DFT results

crystal  symmetry  system  method  remark  result
MgZnSe2  P-4m2  -  r²SCAN+rVV10  -  magnetization M 0.00 μB/atom
Sb$_{4}$AsF$_{15}$  No. 40  -  r²SCAN  -  mass density 4.24 g/cm³; energy relative to the most stable decomposition products 8 meV atom⁻¹; atomisation energy per atom 3.74 eV atom⁻¹
Cs$_{4}$PtH$_{4}$  No. 139  -  r²SCAN  -  mass density 4.65 g/cm³; energy relative to the most stable decomposition products 50 meV atom⁻¹; atomisation energy per atom 2.30 eV atom⁻¹
Zr3Po3Cl14  P2  -  HSE06+D3  -  ΔE$_{f}$ -1.60 eV atom⁻¹
Th2InH4  I4/mcm  -  r²SCAN  -  bulk resistivity at room temperature 29.6 μΩ-cm
CaHgCd  No. 187  -  r²SCAN  -  second-highest principal plasma energy divided by the highest 0.82
KCuP2Se5  P21/c  -  r²SCAN+rVV10  -  ΔE$_{f}$ -0.44 eV atom⁻¹
La$_{2}$ZnO$_{4}$  No. 64  -  r²SCAN  without LO-TO splitting  maximum zone-center phonon frequency (no LO-TO splitting) 672 cm-1
In$_{2}$HfCl$_{6}$  No. 225  -  r²SCAN+rVV10  -  theoretical bandgap 3.49 eV
Sc2HgH2  I4/mmm  -  r²SCAN  -  magnetization M 0.00 μB/atom
BaSnI$_{4}$  No. 13  -  r²SCAN+rVV10  -  G-modulus 7.4 GPa; E 19.9 GPa
SrTlIn  P63mc  -  r²SCAN, from the optical spectrum  -  ω$_{p}$,intra 2.01 eV
BaTiS3  P63mc  -  r²SCAN+rVV10  -  mass density 4.07 g/cm³; energy relative to the most stable decomposition products 6 meV atom⁻¹; atomisation energy per atom 5.25 eV atom⁻¹
Cs$_{3}$CuAu$_{2}$As$_{2}$  No. 12  -  r²SCAN  -  V/N 32.5 Å³ per atom
Sb$_{2}$S$_{2}$BrCl  No. 26  -  a calculation of effective masses (r²SCAN on HSE06+D3's structure, without spin-orbit coupling)  -  mean hole effective mass m$_{h}$* 0.74 m₀; electron density-of-states effective mass 1.79 m₀; lowest eigenvalue of the electron effective-mass tensor at the r2SCAN level 0.28 m₀; maximum directional electron effective mass 1.98 m₀; energy separation to the next conduction band at the CBM 0.41 eV; m*$_{DOS}$,h 1.13 m₀
Zn2P2Se6  R-3  -  r²SCAN+rVV10  -  V/N 22.8 Å³ per atom
YRuP  No. 194  -  r²SCAN  -  mass density 6.52 g/cm³; energy relative to the most stable decomposition products 196 meV atom⁻¹; atomisation energy per atom 5.66 eV atom⁻¹; Fermi-level density of states 0.87 per eV per atom
AlWO$_{4}$  No. 12  -  r²SCAN+rVV10 with independent particles and HSE06's gap  -  electronic contribution to the relative permittivity at the independent-particle level 5.37; theoretical maximum solar cell efficiency for a film 500 nm thick 9.6 %; absorption coefficient at 589 nm 0.00 per μm
Pd$_{2}$CuZn  No. 119  -  r²SCAN  -  ΔE$_{f}$ -0.31 eV atom⁻¹
Na$_{3}$LiF$_{4}$  No. 166  -  r²SCAN  -  ΔE$_{f}$ -2.98 eV atom⁻¹
ErRhO$_{3}$  No. 62  temperature: 300  Boltzmann equation in r²SCAN  -  directionally averaged lattice contribution to the thermal conductivity at room temperature (DFT, r2SCAN) 3.09 W m⁻¹ K⁻¹; minimum over directions of the lattice thermal conductivity κ$_{l}$ at room temperature from r2SCAN Boltzmann transport 2.63 W m⁻¹ K⁻¹; κ$_{ph}$ anisotropy ratio (max/min, 300 K, r2SCAN-BTE) 1.29; average frequency-normalised phonon broadening at room temperature at the r2SCAN level 3.8 %; ratio of coherence conductivity κ$_{c}$ to total lattice thermal conductivity κ$_{L}$ at room temperature (BTE with the r2SCAN functional) 15 %
Be2ZrF8  I-4  -  r²SCAN  -  mass density 3.81 g/cm³; atomisation energy per atom 5.52 eV atom⁻¹
CsLiZrSe$_{3}$  No. 63  -  r²SCAN  -  ΔE$_{f}$ -1.59 eV atom⁻¹
Th$_{2}$CN  No. 166  -  PBEsol, quasi-harmonic to first order  -  average linear thermal expansion coefficient at room temperature (PBEsol) 5.4 ×10⁻⁶ K⁻¹; average linear thermal expansion coefficient from 300 to 1000 K calculated with PBEsol 5.6 ×10⁻⁶ K⁻¹; PBEsol Grüneisen parameter γ at room temperature 1.25; thermal pressure coefficient αK_T at room temperature (PBEsol) 2.65 MPa/K